The band of the C-C stretch of CH bonded to two C and Co (mixed with the bend of CH bonded to two C and Co; the higher in wavenumber of 2 such; 2 modes per cell) at the reacting site after the step CoCp(CO)2 → Co(C5H5)(CO)* + CO* on Ru(0001) with no preadsorbed species (A<sub>cell</sub> = 1.0 nm²) was studied in DFT (PBEsol) (remark: not checked against measurements; the product may have lower forms), where its IR intensity per cell with the field normal to the surface equals 0.0 km/mol.
The Cu-C pair (Cu on Mo's site and interstitial C) in Mo (Im-3m) (108-site supercell, 3.52 Å apart, sharing 2 host neighbours, C beside 6 Mo) was studied in r2SCAN meta-GGA, where its minimum C-Mo distance equals 1.95 Å.
Within PW6B95-D3(BJ)//ωB97X-D3(BJ), the gas-phase ligand exchange Rh(CH2CHCH2)(CO)2 + Ga(CH3)3 → Rh(CH3)(CO)2 + Ga(CH2CHCH2)(CH3)2 (remark: not checked against measurements) is found to have an enthalpy of reaction at 298 K of 161.1 kJ mol⁻¹.
Within HSE06 on r²SCAN geometries, substitutional Ti on the B site at a perfect screw dislocation in boron nitride (BN) (F-43m) (b = 1/2⟨110⟩, line direction ⟨110⟩, lowest-energy core structure found, one defect per 10.2 Å of line) (remark: the same calculation in r2SCAN missed its lab check in Si) is found to have a defect–dislocation binding energy for q = +1, positive for attraction of 2.32 eV and a defect–dislocation binding energy for q = 0, positive for attraction of 2.62 eV.
A Zn atom (with a share of the trapped electrons; neighbours O at 2.04, 2.05 and 2.07 Å; nearest metal Ga at 2.42 Å; 5.19 Å from the defect) at interstitial H (charge -1; as a hydroxyl; nearest metals Ga at 2.4 Å, Ga at 2.6 Å, Ga at 2.8 Å, Ga at 2.9 Å and Ga at 3.1 Å) in amorphous GaZnO_x (Ga/Zn = 2/1) was studied in r2SCAN meta-GGA (remark: not checked against measurements; a learned potential made the glass; metals trap two of the electrons; without the cell's charged background, about 0.2 eV higher per unit of positive charge; with the core hole its sign may differ), where its ΔE<sub>B</sub>(Zn 1s, initial state) with respect to the pristine-film Zn average equals 0.43 eV and its Zn 1s BE shift (initial state only, same atom, defective minus pristine) equals 0.26 eV.
Within HSE06 hybrid DFT, Re at the Ga position in gallium arsenide (GaAs) (ground-state configuration in each charge state) is found to have a relaxation volume ΔV<sub>rel</sub> of the 0 charge state of -1.2 Å^3, a dE_f/dε for biaxial strain in the (001) plane, tension positive, q = 0 of 6 meV/% and a strain derivative of the defect formation energy under uniaxial tension along [110], charge state 0 of 3 meV/%.
Within binary-encounter-Bethe (BEB) theory on G0W0 levels//ωB97X-D3(BJ), gaseous La(NH2)(OiPr)2 (name: amidodiisopropoxolanthanum) (remark: not checked against measurements) is found to have a total cross section for ionization by electron impact at 10 eV of 0.541 Å², a total cross section for ionization by electron impact at 12 eV of 1.87 Å², a total cross section for ionization by electron impact at 15 eV of 5.20 Å², a total cross section for ionization by electron impact at 20 eV of 11.9 Å², a total cross section for ionization by electron impact at 30 eV of 21.4 Å² and a total cross section for ionization by electron impact at 50 eV of 29.4 Å².
Within PBEsol on HSE06 geometries, a vacant Al site neighboring Hf at the Al position in alpha-alumina (charge +1, spin 3/2, about C1 symmetry, nucleus: O with 3 Al at 1.89 to 1.95 Å, 3.23 Å from the atom with the most spin) (remark: the ground state is unsure) is found to have an a<sub>iso</sub>(¹⁷O) of -9.20 MHz, an axial component of the ¹⁷O hyperfine tensor, (A∥ − A<sub>iso</sub>)/2 of -31.5 MHz, a ¹⁷O C<sub>Q</sub> of -9.29 MHz and a net unpaired spin inside the atomic Voronoi polyhedron of 0.627 electrons.
Within r2SCAN meta-GGA, an O atom (bonded to 4 Zn; 3.28 Å from the defect) at an O vacancy holding one H (charge -1; as H on metal; the missing O was bonded to 2 In and 2 Zn; nearest metals In at 2.2 Å, In at 2.3 Å, Zn at 2.4 Å, Ga at 2.9 Å and Zn at 3.0 Å) in amorphous In-Ga-Zn oxide (In:Ga:Zn = 2:1:3) (remark: not checked against measurements; a learned potential made the glass; it may ionize in a larger cell; metals trap two of the electrons, and in HSE06 such forms are almost never as stable as charge +1; without the cell's charged background, about 0.2 eV higher per unit of positive charge; with the core hole its sign may differ) is found to have a ΔE<sub>B</sub>(O 1s, initial state) with respect to the pristine-film O average of 0.52 eV and an O 1s BE shift (initial state only, same atom, defective minus pristine) of 0.18 eV.
Within ωB97M-V/SMD//B3LYP-D4, silicon nitride Si-N scission by OH⁻ with N(CH<sub>3</sub>)<sub>4</sub>⁺ (aqueous, cluster model Si(NHSiH<sub>3</sub>)(OH)<sub>2</sub>-NHSiH<sub>3</sub>) (3 more waters included explicitly, 1 mol dm⁻³ etchant with its components already associated, proceeds associatively) (remark: this method missed its lab check; ωB97M-V's Si-N barriers are far below those from measured etch rates) is found to have a ΔG‡ at 25 °C (maximum rise in G from the reactants or any prior minimum) of 58.5 kJ mol⁻¹ and a log10 of the per-bond transition state theory rate in s⁻¹ at 25 °C with 1 M preformed etchant complex of 2.6.
N at the O position neighboring B at the Si position in α-quartz silica (ground-state configuration in each charge state) was studied in HSE06 hybrid DFT (remark: not checked against measurements), where its relaxation volume for q = +1, E<sub>F</sub> at the VBM equals -31.6 Å^3 and its relaxation volume at charge +1, Fermi level at the bottom of the conduction band equals -14.8 Å^3.
a free-standing (001) film of 6 cation layers cut from monoclinic (P21/c) HfO2 (2×1 cell, bare, doped with 1 Ta for Hf and 1 N for O per 53 Å² cell, dopants in the outermost cation layer) was studied in one-shot HSE06 on r²SCAN+rVV10 orbitals and geometries (remark: not checked against measurements; the k-mesh can miss a band edge), where its ionization energy of the surface near the dopants equals 7.52 eV, its far-side ionization potential (IP) equals 7.94 eV, its electron affinity of the surface near the dopants equals 2.76 eV, its electron affinity of the far surface equals 3.17 eV and its calculated bandgap (counting any surface states) equals 4.77 eV.
Within r2SCAN meta-GGA, Ta on Hf's site next to interstitial H in monoclinic HfO2 (P21/c) (charge 0, atom: Ta with 1 H at 1.73 Å and 7 O at 1.97 to 2.29 Å, part of the defect) is found to have a QTAIM atomic charge of Ta in the ground state of 2.76 e.
Within r²SCAN-D4/SMD//B3LYP-D4, the aqueous cleavage of the Ga-N bond of Ga(OH)<sub>2</sub>(H<sub>2</sub>O)-NHGa(OH)<sub>2</sub>(H<sub>2</sub>O) (a cluster model of GaN) by oxalic acid (microsolvated by 3 extra waters, 1 mol/L etchant, metal binds the entering ligand first) (remark: this method missed its lab check; rough, as its top isn't a saddle; the metal has fewer neighbors than in many solids, so may react far more easily than its film; the metal may hold too few waters; ωB97M-V's barriers on metals are below measured ones; forms with a further bridge, which can be much lower, were left out) is found to have a ΔG‡ at 25 °C (maximum rise in G from the reactants or any prior minimum) of 77.5 kJ mol⁻¹ and a log10 of the Eyring rate constant per bond (s⁻¹) at 25 °C and 1 M etchant of -0.8.
Within r2SCAN meta-GGA, monoclinic (P21/c) ZrO2 with Zn on 6.25% of the cation sites and Mo on 6.25% of the cation sites (stress-free, one quasi-random Zr28Zn2Mo2O64 cell) (remark: not checked against measurements) is found to have a one third of the trace of the optical dielectric tensor of 5.07.
the gas-phase insertion HfI4 + GeH2 → Hf(GeH2I)I3 was studied in CCSD(T)//ωB97X-D3(BJ) (remark: the same calculation in ωB97M-V missed its lab check on transition metals' reaction enthalpies; the bond is only partly broken in the product), where its enthalpy of reaction at 298 K equals -120.9 kJ mol⁻¹.
Within r²SCAN+rVV10 + harmonic transition-state theory on rescaled r²SCAN geometries and vibrations, diffusion of interstitial He in Ti<sub>2</sub>AlC (P6<sub>3</sub>/mmc) (direction of maximum diffusivity, which lies in the (001) plane) (remark: not checked against measurements) is found to have a log₁₀[D(100 °C)/(m² s⁻¹)] of -12.6, a log₁₀[D(400 °C)/(m² s⁻¹)] of -9.9, a log₁₀[D(800 °C)/(m² s⁻¹)] of -8.7, an apparent activation energy of the diffusion coefficient at 400 °C of 0.44 eV and a base-10 logarithm of the Arrhenius prefactor for diffusion in m²/s at 400 °C of -6.6.
Within a mean-field microkinetic model on optB88-vdW//rev-vdW-DF2 (worse than guessing on published processes), the thermal Co(tmeda)Cl<sub>2</sub>/SiH<sub>4</sub> ALD process for Co on Co(0001) (doses: 10 Pa for 2 s then 100 Pa for 10 s, with 5 s purges, tmeda: tetramethylethylenediamine) (remark: this model missed its lab check; the model has no sink for the precursor's carbon, so any that stays limits growth; some by-products' volatility is assumed; saturation is unsure, as dense layers rebuild the surface; self-limited growth, with solid SiC favoured; the cycles swing, perhaps falsely, and their mean is taken) is found to have a net growth per cycle (GPC) of Co at 200 °C of 0.23 atoms/nm².
Within r²SCAN+rVV10, perovskite-type BaZrO<sub>3</sub> co-doped on the Zr sublattice with 1 Mg and 2 Ta per 8 formula units (energetically most favorable arrangement found, stress-free cell (P4/mmm)) (remark: not checked against measurements; its symmetry isn't settled) is found to have an average bond length at the Zr sites of 2.091 Å, a shortest nearest-neighbour bond length at Zr sites of 2.047 Å, an ECoN(Zr) of 6, a maximum Zr displacement from the ideal position of 0.00 Å and a maximum O displacement from the ideal position of 0.11 Å.
Within HISS, S on C's site next to interstitial C in 4H-SiC (P63mc) (on the hexagonal site of C, net spin 1 μB at charge +1 and 0 μB at charge 0, in a metastable form at charge +1) (remark: it has rearranged away from the named sites; other motions may carry the capture; one vibration describes it poorly; such barriers missed their lab check, and real ones can be far lower) is found to have an activation barrier for capture of an electron at charge +1, Marcus model of 0.63 eV.
Within RPBE-D3(0) on r²SCAN+rVV10 geometries, an individual B atom on a defect-free, free-standing trigonal prismatic (1H) MoS<sub>2</sub> monolayer (in the landing configuration) (remark: bonds of the sheet break open) is found to have a total spin moment M<sub>s</sub> of 1 μ_B.
A C atom (bonded to 2 O and C) of intact adsorbed acetic acid on AlN(0001) surface with three F atoms per four surface Al atoms (coverage 1.00 × 10¹⁴ cm⁻²) was studied in HSE06 ΔSCF on r²SCAN+rVV10 geometries (remark: not checked against measurements; the slab has an unscreened polarization field; a bond of the surface opens; less sure, as electrons probably drifted into a level that the hole pulls down), where its C 1s XPS chemical shift referenced to the C atom bonded to C and 2 O in the free AcOH molecule equals 1.61 eV.
A Ga atom (bonded to 5 O; 3.48 Å from the defect) at interstitial H (charge +1; as a hydroxyl; nearest metals Ga at 2.3 Å, Ga at 2.4 Å, Ga at 2.7 Å, Ga at 3.0 Å and Ga at 3.0 Å) in amorphous mixed oxide of indium, gallium and zinc in the atomic proportions 1:4:1 was studied in r2SCAN meta-GGA (remark: such values missed their lab check; a learned potential made the glass), where its ⁷¹Ga NMR quadrupolar coupling parameter C_Q equals -10.6 MHz and its quadrupolar asymmetry parameter η<sub>Q</sub> equals 0.49.
Within rev-vdW-DF2 on r²SCAN+rVV10 geometries, the reaction Si-C + CH3OH → Si-OCH3 + H-C of one molecule with one Si-C bond in silicon oxycarbide (amorphous, 9 at% C, 0 at% H, model formula Si<sub>42</sub>C<sub>10</sub>O<sub>64</sub>) (mean value for 3 representative bonds) (remark: barely checked against measurements; the glass is a bond-switching model; probably about 0.2 eV too low, to judge by coupled cluster on molecules; at some sites it includes the molecule's move from another atom, where it may react more easily) is found to have a ΔE‡ relative to the molecule's lowest minimum beside the bond of 3.44 eV.
An In atom (bonded to 6 O; 3.89 Å from the defect) at an O vacancy holding one H (charge -1; as H on metal; the missing O was bonded to 3 In; nearest metals In at 1.7 Å, In at 1.9 Å, In at 2.3 Å, Zn at 3.0 Å and In at 3.8 Å) in amorphous In-Zn oxide (In:Zn = 5:1) was studied in r2SCAN meta-GGA (remark: not checked against measurements; a learned potential made the glass; it may ionize in a larger cell; metals trap two of the electrons, and in HSE06 such forms are almost never as stable as charge +1; without the cell's charged background, about 0.2 eV higher per unit of positive charge; with the core hole its sign may differ), where its ΔE<sub>B</sub>(In 1s, initial state) with respect to the pristine-film In average equals -0.18 eV and its In 1s BE shift (initial state only, same atom, defective minus pristine) equals -0.07 eV.
The reaction H* + H* → H2(g) (recombinative desorption) at neighbouring atoms of two dimers in one row (Ge-H and Ge-H) on otherwise clean Ge(001)-2×1, with one Ga atom as the first atom's partner in its dimer (2.56 nm² cell) was studied in rev-vdW-DF2//r²SCAN+rVV10 (remark: not checked against measurements; includes a rearrangement after desorption), where its desorption energy E<sub>des</sub> (gaseous product) equals -0.06 eV.
a Ge dangling bond backed by two Si and one Ge near the interface of SiO<sub>2</sub> on relaxed Si<sub>0.5</sub>Ge<sub>0.5</sub>(001) (0.5 Å into the Si0.5Ge0.5 from interface 2, total charge 0, reaction: Ge-H → bare Ge + H on a nearby anion) was studied in HSE06 + transition-state theory with a kT/h prefactor (remark: one path at one site in one model; this method missed its lab check), where its log10(k<sub>f</sub>/s⁻¹) with zero-point energy correction at 125 °C equals -10.9 and its log10(k<sub>f</sub>/s⁻¹) with zero-point energy correction at 400 °C equals -1.0.
Within r2SCAN meta-GGA, an O atom (bonded to 3 In and 1 Ga; 3.27 Å from the defect) at an O vacancy holding one H (charge -1; as H on metal; the missing O was bonded to 4 In; nearest metals In at 1.7 Å, In at 2.3 Å, In at 2.4 Å, In at 2.7 Å and In at 3.2 Å) in amorphous InGaO_x (In/Ga = 3/1) (remark: such values missed their lab check; a learned potential made the glass; it may ionize in a larger cell; metals trap two of the electrons, and in HSE06 such forms are almost never as stable as charge +1) is found to have a ¹⁷O C_Q of -3.32 MHz and a quadrupolar asymmetry parameter η<sub>Q</sub> of 0.18.
Within r²SCAN ΔSCF on r²SCAN+rVV10 geometries, an O atom (bonded to C, and to Pd of the surface) of intact adsorbed acetic acid on bare (111)-oriented palladium surface (coverage 0.95 × 10¹⁴ cm⁻²) is found to have an E<sub>B</sub>(O 1s) (E<sub>F</sub> = 0, calibrated to one experimental line) of 531.83 eV.
The reaction Al* + CO(g) → Al(CO)* at a top Al atom (originally bonded to 5 F) on AlF<sub>3</sub> in amorphous form (A = 1.39 nm² per surface cell) was studied in ωB97M-V//r²SCAN+rVV10 (remark: not checked against measurements; a state may be metastable; one site of one small amorphous model), where its ΔE<sub>uptake</sub> of the ligand equals -0.02 eV.
Within PW6B95-D3(BJ)//ωB97X-D3(BJ), the protonolysis reaction Ta(OH)<sub>3</sub>Cl<sub>2</sub>(g) + H<sub>2</sub>O(g) → Ta(OH)<sub>4</sub>Cl(g) + HCl(g) (remark: the same calculation in ωB97M-V missed its lab check on transition metals' reaction enthalpies) is found to have an enthalpy of reaction at 298 K of 12.9 kJ mol⁻¹.
Within r²SCAN ΔSCF, an N atom (bonded to 1 N at 1.36 Å and 3 Ti at 2.03 to 2.04 Å; bonded to the added N; in the electrode's outer plane) at N on O's site (0.7 Å outside the electrode's outer plane) in a stack of TiN(001)/m-ZrO<sub>2</sub>(010)/TiN(001) stack with 5.5 extra O atoms per nm² (remark: atoms' shifts narrowly missed their lab check; one small model of the interface; includes a wider rearrangement of the stack; atoms move off their sites) is found to have a N 1s BE shift vs. the same atom without the defect of 1.00 eV.